First-principles data

At the RPBE//rev-vdW-DF2 level, an adlayer of Cp on Ru(10-15) (1.69 nm² cell) (remark: not checked against measurements) shows an E_form per adsorbate (mean, 0.6 nm⁻², reference states CH4(g), H2(g)) of 5.12 eV, an E_form per adsorbate (mean, 1.2 nm⁻², reference states CH4(g), H2(g)) of 5.17 eV, an E_form per adsorbate (mean, 1.8 nm⁻², reference states CH4(g), H2(g)) of 5.27 eV, an E_form per adsorbate (mean, 2.4 nm⁻², reference states CH4(g), H2(g)) of 5.33 eV, an E_form per adsorbate (mean, 3.0 nm⁻², reference states CH4(g), H2(g)) of 5.80 eV and an E_form per adsorbate (mean, 3.5 nm⁻², reference states CH4(g), H2(g)) of 6.21 eV.
At the HSE06 level, F on C's site next to a vacancy of Si in 4H-SiC (space group P63mc) (4H polytype, charge +2, spin 3/2, on the hexagonal site of Si and the quasi-cubic site of C, about Cs symmetry, nucleus: C with 3 Si at 1.84 to 1.85 Å, with the most spin, mean of 3 alike) (remark: a state with opposed spins is lower; not HSE06's ground state) shows a ¹³C Fermi contact term a of 34.6 MHz, a dipolar ¹³C hyperfine coupling constant T (A∥ = a_iso + 2T) of 21.4 MHz, a net unpaired spin inside the atomic Voronoi polyhedron of 0.770 electrons, an atomic s spin population ρs (PAW sphere) of 0.027 electrons and an atomic p spin population ρp (PAW sphere) of 0.364 electrons.